With r2SCAN, we obtain for Au5InZn (#63) a principal component of the electric field gradient at the zinc site of 5.85 ×10²¹ V/m², an electric field gradient asymmetry η at the zinc nucleus of 0.49, a magnitude of the Zn quadrupole coupling constant of 17.3 MHz, a frequency of the uppermost Zn NQR line of 4.97 MHz, a principal component of the electric field gradient at the indium site of -12.6 ×10²¹ V/m² and an electric field gradient asymmetry η at the indium nucleus of 0.32. With r2SCAN, we obtain for AgAlTa (#11) a principal component of the electric field gradient at the aluminum site of 1.90 ×10²¹ V/m², an electric field gradient asymmetry η at the aluminum nucleus of 0.72, a magnitude of the Al quadrupole coupling constant of 6.73 MHz and a frequency of the uppermost Al NQR line of 1.86 MHz.